RuCo4NiIn2 (R-3m)
functional: GGA-PBEsol
electronic DOS in a window of about ±0.2 eV centered on the Fermi energy: 0.858 states/eV per atom
degree of spin polarisation around EF: -46.04 %
max. atomic spin moment ms: 1.390 μB

Pd2NiSn4 (R-3m)
functional: HISS
electronic DOS in a window of about ±0.2 eV centered on the Fermi energy: 0.269 states/eV per atom

Sr2AuCuP2 (P-6m2), on the lattice of Sr2NiCuP2
functional: WC
electronic DOS in a window of about ±0.2 eV centered on the Fermi energy: 0.295 states/eV per atom

NiPd₃Fe₂ (C2/m)
functional: GGA-PBEsol
electronic DOS in a window of about ±0.2 eV centered on the Fermi energy: 0.922 states/eV per atom
degree of spin polarisation around EF: -67.78 %
max. atomic spin moment ms: 2.980 μB

Mo₅Ta₂Ti (I4/mmm), -0.8% strain applied along the [110] axis
functional: GGA-PBEsol
electronic DOS in a window of about ±0.2 eV centered on the Fermi energy: 0.740 states/eV per atom
strain energy per atom: 0.609 meV/atom
tension-positive uniaxial stress: -1.545 GPa

ScCaS₂ (R-3m)
functional: GGA-PBEsol
electronic DOS in a window of about ±0.2 eV centered on the Fermi energy: 0.397 states/eV per atom
average Fermi velocity: 5.445 10⁵ m/s
Hill-averaged shear modulus GH: 56.49 GPa
E_VRH: 138.3 GPa
C11: 153.8 GPa
C12: 39.45 GPa

TaTi₃C₂Al₂ (Pmm2)
functional: MS0
electronic DOS in a window of about ±0.2 eV centered on the Fermi energy: 0.676 states/eV per atom

InPd₆V (P4/mmm), P = 5 GPa
functional: HSE
electronic DOS in a window of about ±0.2 eV centered on the Fermi energy: 0.281 states/eV per atom
degree of spin polarisation around EF: 41.59 %
max. atomic spin moment ms: 1.364 μB